First-principles data

| compound | symmetry | experiment | functional | remark | TO phonon at Γ [cm⁻¹] |
|---|---|---|---|---|---|
| gamma-copper iodide | - | zone-centre TO phonon = 16.6 meV (zincblende, 4 K) | revPBE+D3 | - | 151 |
| cassiterite (stannic oxide) | - | - | PBEsol | the highest polar mode's | 576 |
| sphalerite (zinc sulphide) | - | zone-centre TO phonon = 274 cm⁻¹ (zincblende, 298 K, Raman scattering) | HSEsol | - | 284 |
| BaMnO3 | P63mc | - | r²SCAN+D4 | the highest polar mode's | 615 |
| B1 magnesia | - | zone-centre TO phonon = 398 cm⁻¹ (300 K, absorption spectra) | PET-OMat, harmonic, on a structure that the potential relaxed and DFT didn't | - | 370 |
| 2H-tin(IV) sulfide | P-3m1, No. 164 | - | PBE | the highest polar mode's | 335 |
| KNb3O8 | Cmcm | - | r²SCAN+rVV10 | the highest polar mode's | 997 |
| alpha-potassium hydrogen difluoride | I4/mcm, No. 140 | - | BLYP | the highest polar mode's | 1348 |
| cubic aluminum nitride | F-43m, No. 216 | zone-centre TO phonon = 655 cm⁻¹ (zincblende) | HSEsol | - | 673 |
| YAG (yttrium aluminum garnet) | Ia-3d, No. 230 | - | B3LYP | the highest polar mode's | 774 |
| cubic aluminum arsenide | - | zone-centre TO phonon = 10.84 THz (zincblende) | OFR2 | - | 356 |
| scheelite-type barium molybdate | I4₁/a, No. 88 | - | PBE+D3 | the highest polar mode's | 795 |
| sodium nitrite | Imm2, No. 44 | - | B3LYP | the highest polar mode's | 1386 |
| RbClO3 | R3m | - | revPBE | it relaxed far from the starting structure; the highest polar mode's | 901 |
| rocksalt strontium selenide | - | zone-centre TO phonon = 141 cm⁻¹ | LAK | - | 138 |
| B1 niobium monocarbide | - | zone-centre TO phonon = 17 THz (zone-centre optical mode, TO and LO not distinguished) | RPBE | - | 505 |